First-principles data

## FePt2 [I4/mmm, tetragonal], on the lattice of FeNi2
r2SCAN results
remark: doubtful; without LO-TO splitting
highest phonon wavenumber at q = 0 (without LO–TO splitting): 434 cm⁻¹